Computed values

| Compound | Space group | Case | Theory | Remark | Formation energy [eV] |
|---|---|---|---|---|---|
| TiPtSi | F-43m | neutral Pt vacancy, 24-atom cell, from the pure elements | r2SCAN | doubtful: it includes the strain energy of another functional's geometry | 4.01 |
| SnGe₅Se₆ | Pm, monoclinic | neutral V_Se defect (site 2 of 4), 24-atom cell, from the pure elements | LDA | doubtful: it includes the strain energy of another functional's geometry | 2.40 |
| TaSnS₄ | P3̄m1, trigonal | neutral V_Sn defect, 24-atom cell, from the pure elements | LDA | doubtful: it includes the strain energy of another functional's geometry | 5.13 |
| CaGa₄O₇ | C2/c, monoclinic | neutral V_O defect (site 3 of 4), 24-atom cell, from the pure elements | MACE-MPA-0 (machine-learned potential) | - | 4.53 |
| RuCuAg | I4mm, tetragonal | neutral V_Ru defect, 27-atom cell, from the pure elements | PET-OMat-S (machine-learned potential) | - | -0.31 |
| Cs₂PdCl₄ | P4/mmm, tetragonal | neutral V_Pd defect, 28-atom cell, from the pure elements | BLYP | doubtful: it includes the strain energy of another functional's geometry | 3.33 |
| Cu3Au-type HfIr₃ | - | neutral Ir_Hf defect, 32-atom cell, Hf-rich | PET-OMAD-S (machine-learned potential) | - | 4.57 |
| MoW₂N₃ | R32, rhombohedral | neutral V_W defect, 24-atom cell, from the pure elements | PET-MAD-S 1.6 (machine-learned potential) | - | -2.33 |